Mg4Se3Te (P3m1, No. 156) by PBE => harmonic mean of the directional hole effective masses 0.520 mₑ